HISS gives an H-decorated N vacancy near the interface of Al$_{0.25}$Ga$_{0.75}$N grown pseudomorphically on GaN(0001) (1.0 Å into the Al0.25Ga0.75N from interface 1, the Ga face, (0001), of GaN against Al0.25Ga0.75N) (remark: one site in one model; the passivant doesn't stay bonded at the defect; not checked against measurements) an E$_{b}$(H) at constant q = +2 (vs. free H atom, E$_{b}$ > 0 means bound) of 3.43 eV and a binding energy relative to an isolated H atom with the Fermi level at midgap of GaN (positive = bound) of 2.28 eV.
r2SCAN meta-GGA gives N substituting for O together with added H near the amorphous SiO$_{2}$/amorphous InGaZnO$_{4}$ interface (structural model 2) (1.5 Å from interface 1 on the amorphous InGaZnO$_{4}$ side) (remark: one site in one model; includes a wider rearrangement of the stack; a lower state of another sort isn't counted; an unsure charge correction; the passivant doesn't stay bonded at the defect; a nearby site is lower; its depth differs with its charge; not checked against measurements) a binding energy E$_{b}$ referenced to an isolated H atom, positive for a bound state, for the Fermi level at the valence band maximum of amorphous InGaZnO$_{4}$ of 4.16 eV.
HSE06+D3(BJ) gives an O dangling bond (backed by two Hf) with added H near the interface of amorphous HfO2 on monolayer WS2 (1.2 Å into the amorphous HfO2 from interface 2) (remark: one site in one model; a lower structure may be missing; not checked against measurements) an E$_{b}$(H) at constant q = 0 (vs. free H atom, E$_{b}$ > 0 means bound) of 5.10 eV, a ΔE$_{b}$ (positive if bound) vs. a free H atom, E$_{F}$ = (E$_{VBM}$ + E$_{CBM}$)/2 of monolayer WS$_{2}$ of 3.89 eV and a binding energy (positive if bound) relative to a free H atom, Fermi level at the CBM of monolayer WS$_{2}$ of 2.86 eV.
HISS predicts that the Si₂N dangling-bond center near the Si(001)–Si$_{3}$N$_{4}$ interface after H addition (0.6 Å deep in Si, measured from interface 1) (remark: one site in one model; a lower structure may be missing; the same calculation in HSE06 missed its lab check) has an E$_{b}$(H) at constant q = 0 (vs. free H atom, E$_{b}$ > 0 means bound) of 4.30 eV, a binding energy E$_{b}$ with respect to a free H atom (E$_{F}$ at the Si VBM, E$_{b}$ > 0 if bound) of 4.30 eV, an energy required to remove H as a free atom with E$_{F}$ at the center of the Si bandgap of 3.98 eV and a hydrogen binding energy referenced to the free atom for a Fermi level at the silicon conduction band edge (positive when bound) of 3.27 eV.
HSE06 hybrid DFT predicts that an N dangling bond (backed by two Si) with added H near the interface of Si$_{3}$N$_{4}$ on the polar faces of GaN (2.5 Å into amorphous Si$_{3}$N$_{4}$ from interface 2 (N face, (000$\bar{1}$), of GaN)) (remark: one site in one model; a lower structure may be missing; not checked against measurements) has a binding energy relative to an isolated H atom with the Fermi level at midgap of GaN (positive = bound) of 3.89 eV and a binding energy relative to an isolated H atom with the Fermi level at the conduction band minimum of GaN (positive = bound) of 2.92 eV.
r²SCAN+rVV10 gives an O dangling bond (backed by one Si) with added H near the interface of amorphous SiO2 on monolayer MoS2 (0.5 Å from interface 1 on the amorphous SiO$_{2}$ side) (remark: one site in one model; a lower structure may be missing; the same calculation in HSE06 missed its lab check) a ΔE$_{b}$ (positive if bound) vs. a free H atom, E$_{F}$ = (E$_{VBM}$ + E$_{CBM}$)/2 of monolayer MoS$_{2}$ of 4.73 eV and a binding energy (positive if bound) relative to a free H atom, Fermi level at the CBM of monolayer MoS$_{2}$ of 3.86 eV.
HISS gives oxygen vacancy with incorporated hydrogen near the interface between amorphous ZrO$_{2}$ and the amorphous Al$_{2}$O$_{3}$ beneath it (0.1 Å from interface 1 on the amorphous Al$_{2}$O$_{3}$ side) (remark: one site in one model; not checked against measurements) an E$_{b}$(H) at constant q = +1 (vs. free H atom, E$_{b}$ > 0 means bound) of 3.69 eV and an E$_{b}$(H) at constant q = 0 (vs. free H atom, E$_{b}$ > 0 means bound) of 2.66 eV.
HISS gives an O vacancy with added H near the interface of orthorhombic Hf$_{0.5}$Zr$_{0.5}$O$_{2}$(100) on amorphous Al$_{2}$O$_{3}$ (0.7 Å from interface 1 on the amorphous Al$_{2}$O$_{3}$ side) (remark: one site in one model; a lower structure may be missing; the passivant doesn't stay bonded at the defect; its depth differs with its charge; not checked against measurements) a binding energy (positive if bound) relative to a free H atom (Fermi level at the VBM of orthorhombic Hf0.5Zr0.5O2) of 5.57 eV and a binding energy (positive if bound) relative to a free H atom (Fermi level at mid-gap of orthorhombic Hf0.5Zr0.5O2) of 2.35 eV.
HSE06 hybrid DFT predicts that an indium dangling bond with two P neighbours and one O neighbour plus an added H atom, near an Al$_{2}$O$_{3}$/InP(001) (In-terminated) interface (0.3 Å into InP from its cation-terminated (001) underside, which forms interface 2 with Al$_{2}$O$_{3}$) (remark: one site in one model; the defect moves or rebonds away from this site; a lower structure may be missing; a form with H as a separate proton is probably lower; not checked against measurements) has a binding energy of H in the p-type limit (E$_{F}$ at the InP VBM, free-atom reference, positive if bound) of 1.02 eV.
HISS gives N on Si's site with added H near the interface of nitrided SiO2 on Si(001) (7.6 Å deep in Si, measured from interface 1) (remark: one site in one model; the passivant doesn't stay bonded at the defect; not checked against measurements) an E$_{b}$(H) at constant q = 0 (vs. free H atom, E$_{b}$ > 0 means bound) of 3.01 eV, a binding energy E$_{b}$ with respect to a free H atom (E$_{F}$ at the Si VBM, E$_{b}$ > 0 if bound) of 2.57 eV, an energy required to remove H as a free atom with E$_{F}$ at the center of the Si bandgap of 3.01 eV and a hydrogen binding energy referenced to the free atom for a Fermi level at the silicon conduction band edge (positive when bound) of 2.83 eV.
HISS gives Mg on Ga's site with added H near the interface of Al2O3 on GaN(0001) (interface 1 (Al$_{2}$O$_{3}$ on Ga-polar GaN(0001)), 6.2 Å into the GaN) (remark: one site in one model; not checked against measurements) an E$_{b}$(H) at constant q = 0 (vs. free H atom, E$_{b}$ > 0 means bound) of 3.94 eV, a binding energy of H in the p-type limit (E$_{F}$ at the GaN VBM, free-atom reference, positive if bound) of 3.94 eV, a binding energy relative to an isolated H atom with the Fermi level at midgap of GaN (positive = bound) of 2.34 eV and a binding energy relative to an isolated H atom with the Fermi level at the conduction band minimum of GaN (positive = bound) of 0.32 eV.
HSE06 hybrid DFT gives Ge on Ga's site with added H near the interface of Al2O3 on cation-terminated In0.5Ga0.5As(001) (3.6 Å deep in In$_{0.5}$Ga$_{0.5}$As, from interface 1 at its cation-terminated top (001) face bordering Al$_{2}$O$_{3}$) (remark: one site in one model; the passivant doesn't stay bonded at the defect; includes a wider rearrangement of the stack; not checked against measurements) a binding energy of H in the p-type limit (E$_{F}$ at the In$_{0.5}$Ga$_{0.5}$As VBM, free-atom reference, positive if bound) of 1.88 eV, a binding energy relative to an isolated H atom with the Fermi level at midgap of In$_{0.5}$Ga$_{0.5}$As (positive = bound) of 1.62 eV and a binding energy relative to an isolated H atom with the Fermi level at the conduction band minimum of In$_{0.5}$Ga$_{0.5}$As (positive = bound) of 1.36 eV.
r2SCAN meta-GGA gives substitutional N on an O site with added H near the amorphous Al$_{2}$O$_{3}$/amorphous InGaZnO$_{4}$ interface (0.6 Å from interface 2 on the amorphous InGaZnO$_{4}$ side) (remark: one site in one model; includes a wider rearrangement of the stack; an unsure charge correction; its depth differs with its charge; the passivant doesn't stay bonded at the defect; not checked against measurements) an E$_{b}$(H) at constant q = +5 (vs. free H atom, E$_{b}$ > 0 means bound) of 3.22 eV, an E$_{b}$(H) at constant q = +4 (vs. free H atom, E$_{b}$ > 0 means bound) of 3.46 eV and a binding energy E$_{b}$ referenced to an isolated H atom, positive for a bound state, for the Fermi level at the valence band maximum of amorphous InGaZnO$_{4}$ of 4.16 eV.
HSE06 hybrid DFT gives the nitrogen vacancy with an added hydrogen atom near the interface of Si$_{3}$N$_{4}$ deposited on the polar faces of Al$_{0.25}$Ga$_{0.75}$N (1.2 Å into a-Si$_{3}$N$_{4}$ from interface 1, where Si$_{3}$N$_{4}$ meets the metal-polar (0001) face of Al$_{0.25}$Ga$_{0.75}$N) (remark: one site in one model; the passivant doesn't stay bonded at the defect; its depth differs with its charge; not checked against measurements) an E$_{b}$(H) at constant q = +3 (vs. free H atom, E$_{b}$ > 0 means bound) of 2.86 eV, an E$_{b}$(H) at constant q = +2 (vs. free H atom, E$_{b}$ > 0 means bound) of 3.84 eV, a binding energy of H in the p-type limit (E$_{F}$ at the Al$_{0.25}$Ga$_{0.75}$N VBM, free-atom reference, positive if bound) of 3.71 eV and a binding energy relative to an isolated H atom with the Fermi level at midgap of Al$_{0.25}$Ga$_{0.75}$N (positive = bound) of 2.69 eV.
HISS predicts that V_O + H near the interface of amorphous Al$_{2}$O$_{3}$ on beta-Ga$_{2}$O$_{3}$($\bar{2}$01) (interface 1, 3.3 Å deep in β-Ga$_{2}$O$_{3}$) (remark: one site in one model; the passivant doesn't stay bonded at the defect; not checked against measurements) has an E$_{b}$(H) at constant q = +2 (vs. free H atom, E$_{b}$ > 0 means bound) of 1.55 eV, a binding energy (positive if bound) relative to a free H atom (Fermi level at the VBM of β-Ga2O3) of 5.27 eV and a binding energy (positive if bound) relative to a free H atom (Fermi level at mid-gap of β-Ga2O3) of 2.59 eV.
HSE06 hybrid DFT predicts that an O vacancy with added H near the interface of SiO$_{2}$ on the polar faces of 4H-SiC (depth 0.7 Å from interface 2 into amorphous SiO$_{2}$, 4H-SiC C face (000$\bar{1}$)) (remark: one site in one model; not checked against measurements) has an E$_{b}$(H) at constant q = +1 (vs. free H atom, E$_{b}$ > 0 means bound) of 4.37 eV, an E$_{b}$(H) at constant q = 0 (vs. free H atom, E$_{b}$ > 0 means bound) of 2.27 eV, an E$_{b}$(H) at constant q = -1 (vs. free H atom, E$_{b}$ > 0 means bound) of 3.53 eV, an energy required to remove the bound H as a free atom when the Fermi level lies at the 4H-SiC valence band maximum (VBM) of 3.71 eV, a hydrogen binding energy referenced to the isolated atom (Fermi energy at the center of the 4H-SiC bandgap, positive if favorable) of 2.27 eV and a H binding energy relative to the gas-phase atom (positive when bound, electron chemical potential at the 4H-SiC CBM) of 2.69 eV.
HSE06 hybrid DFT gives the oxygen vacancy with an added hydrogen atom near the interface of Al$_{2}$O$_{3}$ deposited on Al$_{0.25}$Ga$_{0.75}$N(0001) (0.8 Å into amorphous Al$_{2}$O$_{3}$ from interface 1 (Ga face, (0001), of Al$_{0.25}$Ga$_{0.75}$N)) (remark: one site in one model; a nearby site is lower; a lower state of another sort isn't counted; a lower structure may be missing; not checked against measurements) a binding energy relative to an isolated H atom with the Fermi level at midgap of Al$_{0.25}$Ga$_{0.75}$N (positive = bound) of 2.91 eV.
HISS predicts that substitutional C on an O site with added H near the amorphous Al$_{2}$O$_{3}$/amorphous InGa$_{3}$Zn$_{2}$O$_{8}$ interface (1.0 Å from interface 1 on the amorphous InGa$_{3}$Zn$_{2}$O$_{8}$ side) (remark: one site in one model; includes a wider rearrangement of the stack; the passivant doesn't stay bonded at the defect; its depth differs with its charge; not checked against measurements) has an E$_{b}$(H) at constant q = +2 (vs. free H atom, E$_{b}$ > 0 means bound) of 2.94 eV.